Simulation summary

Within r²SCAN+U, a (101) slab of Ca2FeO3Cl [P4/nmm, No. 129] (terminated by O over Fe) is found to have an occupied surface-state energy referenced to the valence band top of 0.25 eV, an unoccupied surface-state position below the conduction band edge of 0.31 eV and a tensile surface stress τ averaged over in-plane directions of 1.9 N/m.
Within r²SCAN+rVV10, a (100) slab of Rb2WS4 [Pnma, No. 62] (terminated by RbS2 over S, half a layer of W and Rb) is found to have an occupied surface-state energy referenced to the valence band top of 0.44 eV and a tensile surface stress τ averaged over in-plane directions of 0.1 N/m.
A (10-11) slab of NaInS2 [R-3m, No. 166] (terminated by half a layer of Na over S) was studied in r²SCAN, where its occupied surface-state energy referenced to the valence band top equals 0.22 eV and its tensile surface stress τ averaged over in-plane directions equals 0.7 N/m.
The (100) surface of InMoO4 [P21/c] (ending in O over Mo) was studied in r²SCAN+U, where its occupied surface-state energy referenced to the valence band top equals 0.38 eV and its tensile surface stress τ averaged over in-plane directions equals -0.7 N/m.